densified form of amorphous SiO2, one H2O molecule by PBE0-D3(BJ) on r2SCAN+rVV10 geometries (remark: not checked against measurements; the glass is a bond-switching model) → insertion energy at the most favorable site (from the gas phase, negative when bound, median across 5 cells) -0.49 eV
InGaZnO4 in the amorphous state, Zn atom (bonded to 4 O; 3.43 Å from the defect) at an O vacancy holding one H (charge +1; as H on metal; the missing O was bonded to 2 Ga and 1 Zn; nearest metals Zn at 2.2 Å, Ga at 2.2 Å, Ga at 2.4 Å, Zn at 2.8 Å and Ga at 3.2 Å) by r2SCAN (remark: such values missed their lab check; a learned potential made the glass) → electric quadrupole interaction constant C_Q(⁶⁷Zn) 20.1 MHz, ηQ 0.41